DFT results

Formula; Symmetry; System; Method; Conduction band minimum below the vacuum level [eV]
PtP₂O₆ (001) surface; Pmna, no. 53; terminated by a half-occupied layer of O over 2 O and PtP₂, from the bulk band edges; DFT-HSE06; 4.31
Na₅MnO₄ (010) surface; Pmn2₁, no. 31; terminated by 2 Na over Na, from the bulk band edges; DFT-HSE06; 0.25
LaTaON₂ (010) surface; Fmmm, no. 69; terminated by O over Ta₂N₂, from the bulk band edges; DFT-HSE06; 4.02
Tl2CeP2S7; P21/c; (001) surface, ending in TlS over P, from the bulk band edges; r2SCAN+rVV10; 3.95
Ge3Si; P-4m2; (001) surface, ending in Ge over Si, from the bulk band edges; DFT-HSE06; 3.96
BaGa₂O₃S (110) surface; Imm2, no. 44; terminated by S over GaO, from the bulk band edges; DFT-r2SCAN; 3.35
pyrochlore Y₂Ti₂O₇ (100) surface; -; terminated by a half-occupied layer of Y₂Ti₂ over O, from the bulk band edges; DFT-r2SCAN; 3.41
Bi₃ScO₆ (10-10) surface; R-3, no. 148; terminated by Bi over Bi, O (out of 3 O), O, 2 O (out of 3 O) and BiO, from the bulk band edges; DFT-HSE06; 1.86